First-principles data

formula, system, method, remark, result
OH-terminated α-cristobalite SiO2(101) (4.9 single silanols/nm²), "etch step (*O)2ZrF2 + HF(g) → (*O)ZrF3···*OH (HF adding across the Zr-O back bond; once the site has reacted with 1 HF; Zr in place of the reacting Si atom; the site also has a dative bond to *OH), periodic surface cell, 1.63 nm² in area", r²SCAN+rVV10, not checked against measurements, "energy of adsorption before the reaction step (negative if bound) -0.73 eV; energy change from the separated reactants to the product -0.80 eV; ΔE_rxn (separated reactants → product, most favourable site found) -0.89 eV"
"Si(111), with one Br on each top Si atom", "etch step (*Si)3SiBr + HF(g) → (*Si)3SiF + HBr(g) (HF replacing Br), 1.15 nm² cell", HSE06-D3(BJ)//r²SCAN+rVV10 with a ωB97M-V cluster correction, not checked against measurements, energy change on adsorption of the intact reactant (negative if bound) -0.16 eV; E(separated products) − E(separated reactants) -0.08 eV; reaction energy before product desorption (relative to isolated reactants) -0.35 eV; desorption energy E_des of the volatile product 0.27 eV